Computed values

According to DFT-r2SCAN, cubic HfCo4Cu (space group F-43m) has a magnetisation of 0.90 T and a spin polarisation at Fermi level of -56 %.
According to DFT-HSE06, hexagonal Er3CuSiS7 (space group P6_3) (remark: 4f levels left out) has a calculated least direct gap of 3.09 eV.